With r2SCAN meta-GGA, we obtain for an In atom (bonded to 4 O; 3.77 Å from the defect) at an O vacancy with one H 2.2 Å away (charge -1; as H on metal; the missing O was bonded to 1 In and 3 Zn; the metals nearest to the vacant site are Zn at 1.5 Å, In at 1.9 Å, Zn at 2.4 Å, Zn at 2.5 Å and Zn at 3.7 Å) in amorphous indium gallium zinc oxide with an atomic ratio of In:Ga:Zn = 2:1:2 (remark: not checked against measurements; a learned potential made the glass; metals trap two of the electrons, and in HSE06 such forms are almost never as stable as charge +1; without the cell's charged background, about 0.2 eV higher per unit of positive charge; with the core hole its sign may differ) an initial-state ΔBE(In 1s) vs. the In mean in the defect-free film of 0.34 eV and a defect-induced initial-state shift in the In 1s binding energy of the same atom of -0.07 eV.
With r²SCAN+rVV10, we obtain for the reaction GeH3SiH3(g) + H* → SiH3* + GeH4(g) (exchange with a surface group; the molecule's Si atom gives one of its own H atoms to the leaving group, and takes the surface's) at a surface Si atom on hydrogen-passivated silicon (111) surface (1.15 nm² supercell) (remark: so low a frequency is only rough) a lower bound on the imaginary frequency of the transition state of 105 cm-1.
With r²SCAN+rVV10 with HSE06 band edges, we obtain for a Ru_Sb center in BiSbTe₃ [P2/m, No. 10] (alloy with ordered site occupancies, growth conditions best suited to forming the defect, μ_Ru − μ_Ru(elemental) = -0.92 eV, μ_Sb − μ_Sb(elemental) = -0.09 eV) (remark: an unsure finite-size correction; the defect may not keep this charge in a larger cell; not checked against measurements) a defect formation energy ΔHD,q (q = +3, EF = EV) of 2.47 eV, a defect formation energy ΔHD,q (q = +2, EF = EV) of 2.21 eV and a defect formation energy ΔHD,q (q = +1, EF = EV) of 1.92 eV.
Calculations on a C atom (in a molecule with no bond to the surface; bonded to 3 H and Si; 3.2 Å above the adsorbate-free surface's top heavy atom; one of 2 alike) of intact adsorbed SiMe3(OMe) on Ru(0001), with a quarter layer of O in hcp hollows (2×2) (coverage 0.99 per nm²) with PBEsol ΔSCF on r²SCAN+rVV10 geometries (remark: its lab check passed, but had no case like this; the hole is probably overscreened in this small cell) yield a C 1s binding energy (referenced to the Fermi level, calibrated to one measured line) of 284.47 eV.
With r²SCAN+rVV10, we obtain for the reaction Si-O + HF → Si-F + H-O of one molecule with one Si-O bond in amorphous Y₂Si₂O₇ network (for one 1.57 Å Si–O bond chosen for a low-energy transition state, attacked Si bonded to 4 O, leaving O bonded to 1 Si and 2 Y at 125° and 140° to that bond) (remark: barely checked against measurements; a learned potential made the glass; other bonds change too; probably about 0.2 eV too low, to judge by coupled cluster on molecules; the search is unsure in glasses with a metal; the highest of 2 saddles; the attacked bond doesn't fully break) a reaction barrier measured from the free molecule and the empty glass of -0.04 eV.
Calculations on Al₂SiO₅/GaN(0001) interface with a nearby nitrogen vacancy (0.8 Å into the GaN from interface 2, the N face, (000-1), of GaN against Al2SiO5, total charge +2, reaction: H in the N vacancy → the vacancy + H on a nearby anion) with HSE06 + transition-state theory with a kT/h prefactor (remark: one path at one site in one model; may include a change elsewhere in the stack; not checked against measurements) yield a log10(kf/s⁻¹) with zero-point energy correction at 125 °C of -13.6, a log10(kf/s⁻¹) with zero-point energy correction at 400 °C of -2.5, a common logarithm of the zero-point-corrected back-reaction rate in s⁻¹ at 125 °C of 9.2 and a common logarithm of the zero-point-corrected back-reaction rate in s⁻¹ at 400 °C of 11.0.
Calculations on a C atom (bonded to 3 H and O) of intact adsorbed MeOH on bare (010) face of beta-Ga₂O₃ (θ = 0.73 nm⁻²) with PBEsol ΔSCF on r²SCAN+rVV10 geometries (remark: its lab check passed, but had no case like this; the surface is metastable, as it has a lower form) yield a binding energy Eb of the carbon 1s level with respect to the vacuum level of the surface without adsorbates (calibrated to one measured line) of 292.51 eV.
With harmonic transition-state theory on RPBE//rev-vdW-DF2, we obtain for the reaction H2* → 2 H* on Si-terminated tetragonal WSi2(112) precovered with 14.5 Si per nm² (surface cell area 1.24 nm²) (remark: the surface itself rearranges; the layer rearranges into a lower form than its reference; the search may have missed a lower arrangement of the layer) a reactive sticking coefficient at 300 °C (log10) of -5.5.